DFT results

Task: estimate the DFT (PBEsol) result for BaAl2HfO6 (P21/m).
Answer: density 5.652 g/cc, avg. NN distance rNN 1.869 Å, lattice constant a 5.311 Å, b-axis length 9.594 Å, c-axis lattice parameter 5.372 Å and β (conventional cell) 90.19 degrees